DFT results

## interface between ErSi and Ge (111)
r2SCAN results
interface energy: 0.488 J/m²

## interface between NiGa and AlGaAs2 (110)
r2SCAN results
interface energy: 1.02 J/m²

## LaSi2 on CdZnTe2(001)
r2SCAN results
interface energy: -0.739 J/m²

## interface between LaSi2 and InAs (110)
r2SCAN results
interface energy: -0.315 J/m²

## interface between Ru and Si (111)
r2SCAN results
interface energy: -0.343 J/m²

## Ti on InP(001)
r2SCAN results
interface energy: -1.70 J/m²

## Ta on Ga2AsSb(001)
r2SCAN results
interface energy: 0.281 J/m²

## Pd2Si on GaP(110)
r2SCAN results
interface energy: 1.20 J/m²

## interface between Ti3SiC2 and InGaAs2 (110)
r2SCAN results
interface energy: -0.561 J/m²

## Sr on InP(001)
r2SCAN results
interface energy: -2.34 J/m²

## YAs on InGaP2(110)
r2SCAN results
interface energy: 0.310 J/m²

## Pt2Si on GaAs(110)
r2SCAN results
interface energy: 0.806 J/m²

## interface between Gd3Si5 and BeTe (001)
r2SCAN results
interface energy: -0.555 J/m²